Co2PdPt5 (space group I4/mmm) (-1.2% uniaxial strain along [001]) was studied in AM05, where its calculated VBM–CBM gap equals 0.00 eV.
CdSn2As2 (space group R-3m) (+3% shear strain between [11-20] and [1-100]) was studied in DFT-PBEsol, where its softest optical mode frequency at q = 0 (negative if unstable) equals 60.83 1/cm.
Within rSCAN, Ti3Sn (space group Pm-3m) (+1% uniaxial strain along [111]) is found to have a density of states within about 0.2 eV of the Fermi energy of 1.243 states/eV per atom.
SrMg2BiSb (space group Cmcm) was studied in PET-OMAD-S (machine-learned potential), where its formation enthalpy equals -0.62 eV atom⁻¹.
Within HSE12s, La6Sn2ON (space group Fm-3m) is found to have an atomic volume of 26.2 Å3/atom.
LiZn2InO4 (space group I-42m) was studied in PET-MAD-S 1.6 (machine-learned potential), where its shear modulus (VRH average) equals 32.74 GPa, its Young's modulus (Voigt–Reuss–Hill average) equals 89.01 GPa, its elastic tensor component C11 equals 119.0 GPa, its elastic tensor component C12 equals 97.29 GPa, its elastic tensor component C13 equals 95.65 GPa and its elastic tensor component C33 equals 137.2 GPa.
Within GFN1-xTB (tight binding), SiGe (space group P-6m2) (+1% biaxial strain in the (0001) plane, other dimensions held) is found to have a calculated VBM–CBM gap of 0.28 eV. Experiment gives Si0.5Ge0.5 (alloy, amorphous) an optical gap of 1.45 eV (film, hydrogenated a-Si,Ge:H, about 50 at.% Ge, glow discharge, Tauc plot).
FeCo3Sn8 (space group P422) was studied in DFT (r2SCAN) (remark: doubtful: a missing or small moment may come from starting with too little spin, or none), where its density of states within about 0.4 eV of the Fermi energy equals 0.641 states/eV per atom, its highest Gamma-point phonon wavenumber of the calculated cell equals 232.3 1/cm and its formation energy referenced to the I4/mcm phases of FeSn2 and CoSn2 equals 52.06 meV atom⁻¹.
Zn3PdAg (space group C2/c) was studied in hybrid DFT (HSE06), where its formation enthalpy equals -0.31 eV atom⁻¹.
Within DFT-PBEsol, ZnInF6 (space group R-3) is found to have an atomic volume of 13.8 Å3/atom.
K2YO6Br (space group Fm-3m) was studied in DFT (r2SCAN), where its effective mass of electrons equals 0.57 mₑ.
Within BLYP, ZrTe2 (space group Fd-3m) is found to have a softest optical mode frequency at q = 0 (negative if unstable) of 14.76 1/cm.
Within hybrid DFT (HSE06), NaBeAs (space group P4/nmm) is found to have a calculated direct gap Eg,dir of 2.055 eV and a hole effective mass (harmonic mean over directions) of 0.295 mₑ.
L21 TiCu2Al (+1.5% uniaxial strain along [110]) was studied in HISS, where its density of states within about 0.2 eV of the Fermi energy equals 0.321 states/eV per atom, its mean carrier speed at the Fermi energy equals 6.718 10⁵ m/s, its strain energy per atom equals 1.198 meV atom⁻¹ and its σ_uniaxial (tensile > 0) equals 1.926 GPa.
Ga2TeS (space group P-3m1) (+6.75% shear strain between [1-100] and [0001]) was studied in HSE06+D3, where its calculated VBM–CBM gap equals 1.49 eV.
Within DFT-PBEsol, VSe (vanadium monoselenide) (space group P6_3/mmc) (remark: not the ground state) is found to have a softest optical mode frequency at q = 0 (negative if unstable) of 143.3 1/cm.
Within DFT (r2SCAN), CdZnGa6 (space group P4/mmm) is found to have an atomic volume of 18.0 Å3/atom.
Within HSE06+D3(BJ), PN2F5 (space group P1) (at 1.5 GPa) is found to have a calculated VBM–CBM gap of 10.16 eV.
CN (space group Pnnm) was studied in hybrid DFT (HSE06), where its calculated direct gap Eg,dir equals 6.086 eV.
Within optB86b-vdW, ZrSn2S2Se4 (space group C2/m) (remark: doubtful: the gap is so narrow that the bands may be inverted) is found to have a hole effective mass (harmonic mean over directions) of 0.354 mₑ.
InAlBSb3 (space group Pmn21) was studied in PET-OMAD-S (machine-learned potential) (remark: without LO-TO splitting), where its ω_max(Γ) equals 513 1/cm.
Within hybrid DFT (HSE06), TaAu5 (space group C2/m) (at 12 GPa) is found to have a density of states within about 0.2 eV of the Fermi energy of 0.303 states/eV per atom.
Within HISS, TiV2N (space group P4/nmm) is found to have a calculated VBM–CBM gap of 0.00 eV.
Ca2In3GaTe8 (space group Pm) (+2.4% biaxial strain in the (010) plane) was studied in BLYP, where its atomic volume equals 40.3 Å3/atom.
Zr4PdAg (space group Cmmm) was studied in DFT (r2SCAN), where its D_calc equals 7.759 g/cm^3, its avg. NN distance rNN equals 2.964 Å, its cell length a equals 4.592 Å, its unit-cell parameter b equals 11.73 Å, its length of lattice vector c equals 4.602 Å and its average nearest-neighbor distance at the 12-coordinate Ag site equals 3.061 Å.
Within SevenNet-l3i5+D3(BJ) (machine-learned potential), CaMg5Se6 (space group C2/m) (-1% biaxial strain in the (100) plane) is found to have an atomic volume of 20.6 Å3/atom.
Na2HgTe2 (space group I4/mmm) was studied in DFT-PBEsol, where its formation enthalpy equals -0.53 eV atom⁻¹.
ZnInAl (space group P4/nmm) was studied in HSEsol+SOC (remark: doubtful), where its density of states within about 0.4 eV of the Fermi energy equals 0.289 states/eV per atom.
Within DFT-PBEsol, Cr2Ir (space group Cmcm) (+3.38% shear strain between [100] and [010]) is found to have a density of states within about 0.2 eV of the Fermi energy of 1.189 states/eV per atom, a strain energy per atom of 6.738 meV atom⁻¹ and a shear stress component of 5.248 GPa.
Within DFT (r2SCAN), MgZnO2 (space group Pmmn) is found to have a longest O–neighbour distance in the first coordination sphere of 2.153 Å.
Rh2CdHg3 (space group Cmmm) (-1.5% uniaxial strain along [010]) was studied in HISS+SOC, where its atomic volume equals 17.6 Å3/atom.
Ba2Al3Si (space group P-6m2) was studied in DFT-PBEsol, where its formation enthalpy equals -0.28 eV atom⁻¹.